With optB86b-vdW, we obtain for CaIn2F8 (space group P21/c) a V/N of 14.9 Å³ per atom.